Calculated properties

formula, case, method, remark, bond dissociation energy at 0 K [eV]
gas-phase dissociation HfCpBr3 → HfBr3 + Cp, -, r2SCAN-D4//ωB97X-D3(BJ), not checked against measurements, 4.33
the gas-phase dissociation CCl2I → CClI + Cl, -, PBE0-D3(BJ)//ωB97X-D3(BJ), not checked against measurements, 3.22
gas-phase dissociation NiF(acac) → NiF + acac, acac: acetylacetonato, B2GP-PLYP-D3(BJ)//ωB97X-D3(BJ), not checked against measurements, 4.02
gas-phase dissociation LaCp2 → LaCp + Cp, -, PBE0-D3(BJ)//ωB97X-D3(BJ), not checked against measurements; a ground state's spin is unsure, 4.18
dissociation of OsOCl3 into OsCl3 and O in the gas phase, -, ωB97M-V//ωB97X-D3(BJ), not checked against measurements, 4.92
dissociation of gaseous MoOCl(NH2) into MoOCl and NH2, -, PBE0-D3(BJ)//ωB97X-D3(BJ), not checked against measurements; a ground state's spin is unsure, 3.65
gas-phase dissociation Si(O)Me → SiO + CH3, -, ωB97M-V//ωB97X-D3(BJ), not checked against measurements, 0.86
the gas-phase dissociation Mo(CF3)F5 → MoF5 + CF3, -, B2GP-PLYP-D3(BJ)//ωB97X-D3(BJ), not checked against measurements, 0.91